Calculated properties

When Bi2O2Se (space group I4/mmm, No. 139) is calculated with DFT (PBEsol), the mean surface energy of the equilibrium morphology is 0.52 J/m^2, the dominant facet family's share of the equilibrium crystal shape (ECS) area is 28 %, the flatness of the minimum-surface-energy crystal shape is 1.08, the degree of elongation of the equilibrium particle shape is 1, the equilibrium morphology sphericity is 0.97 and the energy of formation for a particle 5 nanometres in size is -0.955 eV/atom.

When NaAlTi2O6 (space group R-3, No. 148) is calculated with r2SCAN meta-GGA, the mean surface energy of the equilibrium morphology is 0.77 J/m^2, the dominant facet family's share of the equilibrium crystal shape (ECS) area is 42 %, the flatness of the minimum-surface-energy crystal shape is 1.71, the degree of elongation of the equilibrium particle shape is 1, the equilibrium morphology sphericity is 0.87 and the energy of formation for a particle 5 nanometres in size is -3.027 eV/atom.

We ran r2SCAN meta-GGA on CaZnSi5As (space group P-3m1, No. 164) and found that its mean surface energy of the equilibrium morphology is 0.88 J/m^2, its dominant facet family's share of the equilibrium crystal shape (ECS) area is 44 %, its flatness of the minimum-surface-energy crystal shape is 1.8, its degree of elongation of the equilibrium particle shape is 1, its equilibrium morphology sphericity is 0.83 and its energy of formation for a particle 5 nanometres in size is -0.125 eV/atom.

We ran r2SCAN meta-GGA on KErS2 (space group R-3m, No. 166) and found that its mean surface energy of the equilibrium morphology is 0.46 J/m^2, its dominant facet family's share of the equilibrium crystal shape (ECS) area is 87 %, its flatness of the minimum-surface-energy crystal shape is 1, its degree of elongation of the equilibrium particle shape is 1.01, its equilibrium morphology sphericity is 0.83 and its energy of formation for a particle 5 nanometres in size is -2.085 eV/atom.

We ran r2SCAN meta-GGA on Ruddlesden-Popper Ba2ZrS4 and found that its mean surface energy of the equilibrium morphology is 0.47 J/m^2, its dominant facet family's share of the equilibrium crystal shape (ECS) area is 37 %, its flatness of the minimum-surface-energy crystal shape is 1.13, its degree of elongation of the equilibrium particle shape is 1, its equilibrium morphology sphericity is 0.87 and its energy of formation for a particle 5 nanometres in size is -2.117 eV/atom.

We ran r2SCAN meta-GGA on Nb4N5 (space group I4/m, No. 87) and found that its mean surface energy of the equilibrium morphology is 1.41 J/m^2, its dominant facet family's share of the equilibrium crystal shape (ECS) area is 61 %, its flatness of the minimum-surface-energy crystal shape is 1.04, its degree of elongation of the equilibrium particle shape is 1, its equilibrium morphology sphericity is 0.83 and its energy of formation for a particle 5 nanometres in size is -1.089 eV/atom.

We ran r2SCAN meta-GGA on LaUSe2 (space group R-3m, No. 166) and found that its mean surface energy of the equilibrium morphology is 0.56 J/m^2, its dominant facet family's share of the equilibrium crystal shape (ECS) area is 100 %, its flatness of the minimum-surface-energy crystal shape is 1, its degree of elongation of the equilibrium particle shape is 1 and its energy of formation for a particle 5 nanometres in size is -1.695 eV/atom.

We ran r2SCAN meta-GGA on NaCuO2 (space group C2/m, No. 12) and found that its mean surface energy of the equilibrium morphology is 0.59 J/m^2, its dominant facet family's share of the equilibrium crystal shape (ECS) area is 48 %, its flatness of the minimum-surface-energy crystal shape is 2.45, its degree of elongation of the equilibrium particle shape is 1.21, its equilibrium morphology sphericity is 0.75 and its energy of formation for a particle 5 nanometres in size is -1.091 eV/atom.

We ran r2SCAN meta-GGA on LiTmS2 (space group R-3m, No. 166) (face: (0 0 1)) and found that its mean surface energy of the equilibrium morphology is 0.52 J/m^2, its dominant facet family's share of the equilibrium crystal shape (ECS) area is 63 %, its flatness of the minimum-surface-energy crystal shape is 1.63, its degree of elongation of the equilibrium particle shape is 1, its equilibrium morphology sphericity is 0.83 and its energy of formation for a particle 5 nanometres in size is -2.049 eV/atom.

We ran r2SCAN meta-GGA on Si7P6S2 (space group P2/m, No. 10) and found that its mean surface energy of the equilibrium morphology is 0.45 J/m^2, its dominant facet family's share of the equilibrium crystal shape (ECS) area is 38 %, its flatness of the minimum-surface-energy crystal shape is 1.21, its degree of elongation of the equilibrium particle shape is 2.24, its equilibrium morphology sphericity is 0.80 and its energy of formation for a particle 5 nanometres in size is -0.148 eV/atom.

We ran r2SCAN meta-GGA on cooperite (PtS) and found that its mean surface energy of the equilibrium morphology is 0.98 J/m^2, its dominant facet family's share of the equilibrium crystal shape (ECS) area is 83 %, its flatness of the minimum-surface-energy crystal shape is 1, its degree of elongation of the equilibrium particle shape is 1.12, its equilibrium morphology sphericity is 0.89 and its energy of formation for a particle 5 nanometres in size is -0.392 eV/atom.

When NaMgF3 (space group Cmcm) is calculated with r2SCAN meta-GGA, the mean surface energy of the equilibrium morphology is 0.64 J/m^2, the flatness of the minimum-surface-energy crystal shape is 1.04, the degree of elongation of the equilibrium particle shape is 1.19 and the energy of formation for a particle 5 nanometres in size is -3.425 eV/atom.

We ran r2SCAN meta-GGA on SnTaS2 (space group P63/mmc, No. 194) and found that its mean surface energy of the equilibrium morphology is 0.68 J/m^2, its dominant facet family's share of the equilibrium crystal shape (ECS) area is 48 %, its flatness of the minimum-surface-energy crystal shape is 2.13, its degree of elongation of the equilibrium particle shape is 1, its equilibrium morphology sphericity is 0.84 and its energy of formation for a particle 5 nanometres in size is -0.818 eV/atom.

We ran DFT (PBEsol) on zircon-type NdCrO4 and found that its mean surface energy of the equilibrium morphology is 0.61 J/m^2, its dominant facet family's share of the equilibrium crystal shape (ECS) area is 69 %, its flatness of the minimum-surface-energy crystal shape is 1, its degree of elongation of the equilibrium particle shape is 1.92, its equilibrium morphology sphericity is 0.82 and its energy of formation for a particle 5 nanometres in size is -2.546 eV/atom.

When LaTi3SnSb3 (space group Fmmm, No. 69) is calculated with r2SCAN meta-GGA, the mean surface energy of the equilibrium morphology is 0.72 J/m^2, the dominant facet family's share of the equilibrium crystal shape (ECS) area is 54 %, the flatness of the minimum-surface-energy crystal shape is 2.51, the degree of elongation of the equilibrium particle shape is 1.03, the equilibrium morphology sphericity is 0.79 and the energy of formation for a particle 5 nanometres in size is -0.597 eV/atom.

We ran r2SCAN meta-GGA on Pr4Zn2P2O5 (space group R-3m, No. 166) (face: (1 0 13)) and found that its mean surface energy of the equilibrium morphology is 0.73 J/m^2, its flatness of the minimum-surface-energy crystal shape is 1.95, its degree of elongation of the equilibrium particle shape is 1 and its energy of formation for a particle 5 nanometres in size is -2.432 eV/atom.

We ran r2SCAN+rVV10 on K2MgCl4 (space group I4/mmm, No. 139) (face: (0 0 1)) and found that its mean surface energy of the equilibrium morphology is 0.26 J/m^2, its dominant facet family's share of the equilibrium crystal shape (ECS) area is 42 %, its flatness of the minimum-surface-energy crystal shape is 1.36, its degree of elongation of the equilibrium particle shape is 1, its energy of formation for a particle 5 nanometres in size is -2.219 eV/atom and its area fraction of {001} facets in the Wulff shape is 42 %.

We ran r2SCAN meta-GGA on Ta2GaC MAX phase (space group P63/mmc, No. 194) and found that its mean surface energy of the equilibrium morphology is 2.40 J/m^2, its dominant facet family's share of the equilibrium crystal shape (ECS) area is 51 %, its flatness of the minimum-surface-energy crystal shape is 1, its degree of elongation of the equilibrium particle shape is 1.15, its equilibrium morphology sphericity is 0.93 and its energy of formation for a particle 5 nanometres in size is -0.305 eV/atom.

We ran r2SCAN+rVV10 on BaMnCuP2 (space group I-4m2, No. 119) and found that its mean surface energy of the equilibrium morphology is 0.88 J/m^2, its flatness of the minimum-surface-energy crystal shape is 1.33, its degree of elongation of the equilibrium particle shape is 1, its equilibrium morphology sphericity is 0.90 and its energy of formation for a particle 5 nanometres in size is -0.713 eV/atom.

When Na2ThP2 (space group P-3m1, No. 164) (face: (0 0 1)) is calculated with DFT (PBE), the mean surface energy of the equilibrium morphology is 0.33 J/m^2, the dominant facet family's share of the equilibrium crystal shape (ECS) area is 54 %, the flatness of the minimum-surface-energy crystal shape is 2.7, the degree of elongation of the equilibrium particle shape is 1, the equilibrium morphology sphericity is 0.72 and the energy of formation for a particle 5 nanometres in size is -0.795 eV/atom.

We ran r2SCAN meta-GGA on MgTaB4 (space group P6/mmm, No. 191) and found that its mean surface energy of the equilibrium morphology is 2.23 J/m^2, its flatness of the minimum-surface-energy crystal shape is 1.59, its degree of elongation of the equilibrium particle shape is 1, its equilibrium morphology sphericity is 0.90 and its energy of formation for a particle 5 nanometres in size is -0.333 eV/atom.

We ran r2SCAN meta-GGA on Nd4PO4Cl (space group P-3m1, No. 164) and found that its mean surface energy of the equilibrium morphology is 0.65 J/m^2, its dominant facet family's share of the equilibrium crystal shape (ECS) area is 65 %, its flatness of the minimum-surface-energy crystal shape is 1.51, its degree of elongation of the equilibrium particle shape is 1, its equilibrium morphology sphericity is 0.83 and its energy of formation for a particle 5 nanometres in size is -3.014 eV/atom.

When Hf2Tl2B (space group P-3m1) (face: (0 0 1)) is calculated with r2SCAN meta-GGA, the mean surface energy of the equilibrium morphology is 1.12 J/m^2, the flatness of the minimum-surface-energy crystal shape is 1.64, the degree of elongation of the equilibrium particle shape is 1, the energy of formation for a particle 5 nanometres in size is -0.121 eV/atom and the area fraction of {0001} facets in the Wulff shape is 32 %.

When RbBiRh2O6 (space group R-3, No. 148) is calculated with r2SCAN meta-GGA, the mean surface energy of the equilibrium morphology is 0.60 J/m^2, the dominant facet family's share of the equilibrium crystal shape (ECS) area is 50 %, the flatness of the minimum-surface-energy crystal shape is 2.69, the degree of elongation of the equilibrium particle shape is 1, the equilibrium morphology sphericity is 0.78 and the energy of formation for a particle 5 nanometres in size is -1.090 eV/atom.